Ir(P) Σ11 (113)/[1-10] symmetric tilt grain boundary, fcc Ir host with P at the boundary (A = 0.86 nm² per solute) was studied in r²SCAN (remark: not checked against measurements), where its free-surface segregation energy from a substitutional site in bulk Ir (negative if bound) (solute at its most stable site on either fracture surface) equals -4.02 eV.
S at the CSL interface of Ir(111) with two graphene layers (solute coverage of one atom per 0.83 nm², surface unit cells matched 13:16, relative rotation 13.9°, -0.5% and -0.5% strain on graphene) was studied in r2SCAN+rVV10 (remark: not checked against measurements; an idealized interface, with no sites tried inside the graphene), where its free-surface segregation energy from a substitutional site in bulk Ir (negative if bound) (solute on the graphene fracture surface) equals 0.08 eV.
P at the coincidence interface of Ir(111) with Ta-terminated WC-type TaN(0001) (one solute atom per 1.02 nm², matched at 16:13 surface cells, rotated by 13.9°, TaN strained by 2.7% and 2.7%) was studied in r²SCAN (remark: not checked against measurements; an idealized interface, with no sites tried inside the TaN; the host has moments that may be an artifact; the conductor would break within itself first), where its free-surface segregation energy from a substitutional site in bulk Ir (negative if bound) (solute on the TaN fracture surface) equals -4.09 eV.
Co at the Ir/SiO₂ coincidence phase boundary, (111) plane of Ir against the O-terminated (0001) plane of α-quartz SiO₂ (area per solute 0.83 nm², supercell with 13:4 surface cells, rotation angle 13.9°, in-plane strains in SiO₂ of -0.4% and -0.4%) was studied in r²SCAN (remark: not checked against measurements; an idealized interface, with no sites tried inside the SiO2; the partner has distorted; the fracture surfaces are metastable; the bare oxygen-rich face may have a lower form), where its free-surface segregation energy from a substitutional site in bulk Ir (negative if bound) (solute on the Ir fracture surface) equals -0.38 eV.
Th at the Ir(111)‖3C-SiC(111) coincidence interface, SiC being Si-terminated (area per solute 0.77 nm², supercell with 4:3 surface cells, rotation angle 30°, in-plane strains in SiC of 1.9% and 1.9%) was studied in r²SCAN (remark: not checked against measurements; an idealized interface, with no sites tried inside the SiC; the conductor would break within itself first; includes a transfer of charge that parted faces wouldn't have), where its free-surface segregation energy from a substitutional site in bulk Ir (negative if bound) (solute on the SiC fracture surface) equals -1.31 eV.
Within r²SCAN, Al at the coincidence interface of Ir(111) with β-Si3N4(0001) (one solute atom per 1.60 nm², matched at 25:3 surface cells, rotated by 30°, Si3N4 strained by 3.2% and 3.2%) (remark: not checked against measurements; an idealized interface, with no sites tried inside the Si3N4; may not be fully relaxed) is found to have a free-surface segregation energy from a substitutional site in bulk Ir (negative if bound) (solute on the Ir fracture surface) of -0.42 eV.
S at the coincidence interface of Ir(111) with Al-terminated α-Al2O3(0001) (one solute atom per 0.77 nm², matched at 3:1 surface cells, rotated by 30°, Al2O3 strained by -1.1% and -1.1%) was studied in r²SCAN (remark: not checked against measurements; an idealized interface, with no sites tried inside the Al2O3; the cell's two interfaces act on each other across the thin layer), where its free-surface segregation energy from a substitutional site in bulk Ir (negative if bound) (solute on the Ir fracture surface) equals -5.02 eV.
interfacial Ru in the Ir(111)/Ti-TiN(111) coincidence interface (Ti-terminated TiN) (area per solute 1.02 nm², supercell with 16:13 surface cells, rotation angle 13.9°, in-plane strains in TiN of 0.8% and 0.8%) was studied in r²SCAN (remark: not checked against measurements; an idealized interface, with no sites tried inside the TiN; the conductor would break within itself first), where its free-surface segregation energy from a substitutional site in bulk Ir (negative if bound) (solute on the Ir fracture surface) equals -0.09 eV.